Crystal	Symmetry	Method	net spin moment [μ_B/atom]
Li₃HSe	Pm3̄m, no. 221	r2SCAN+rVV10	0.00
RbCaF3	I4/mcm	r²SCAN	0.00
Tl₂NaCsCl₆	R3, no. 146	r2SCAN+rVV10	0.00
PdCu3N	Pm-3m	r²SCAN	0.00
cubic thallium fluorosilicate	Fm3̄m, no. 225	HSE06	0.00
Mn₂CaSb₂	P3̄m1, no. 164	r²SCAN	0.00
BiNa₂K	Pnma, no. 62	r2SCAN+rVV10	0.00
HgBiCsSe₃	Cmcm, no. 63	r2SCAN+rVV10	0.00
Al2WO6	P312	r2SCAN+rVV10	0.00
Pd₂LiSb	Fm3̄m, no. 225	r²SCAN	0.00
YB₅C	P4mm, no. 99	GGA-PBEsol	0.00
tetragonal bismuth(III) oxyiodide	-	r2SCAN+D4	0.00
LaThB2N2	Amm2	r²SCAN	0.00
Ca₃NH₃	Pm3̄m, no. 221	r²SCAN	0.00
LaSBr (lanthanum sulfobromide)	P2₁/c, no. 14	r2SCAN+D4	0.00
Cd5SbTe4	I-4m2	r2SCAN+rVV10	0.03
SnPbCs₂Br₆	Fm3̄m, no. 225	r2SCAN+rVV10	0.00
AgSbSeS	F4̄3m, no. 216	r²SCAN	0.00
Zr2Se3	R-3m	r2SCAN+D4	0.00
CaNi2Al3	P6/mmm	GGA-PBEsol	0.00
AlLiRbCsH₆	F4̄3m, no. 216	r2SCAN+rVV10	0.00
CsCuCd3S4	P3m1	r2SCAN+rVV10	0.00
Ga₄Au	I4/mmm, no. 139	r²SCAN	0.00
TiRh6Ir3	C2/m	r²SCAN	0.00
Pb₂Na₅H	Immm, no. 71	r²SCAN	0.00
Cs2CuAs	Cmcm	r²SCAN	0.00
Tc₂MoGe	P4₂/mmc, no. 131	r²SCAN	0.00
SnHfSr₂O₆	R3̄, no. 148	r²SCAN	0.00
Cs₂SBr₄	P4/mmm, no. 123	r2SCAN+rVV10	0.00
Al₃ScC₃	P6₃/mmc, no. 194	r2SCAN+rVV10	0.00
PdSO₄ (palladous sulfate)	C2/c, no. 15	r²SCAN	0.00
Fe2P-type barium dichloride	-	r²SCAN	0.00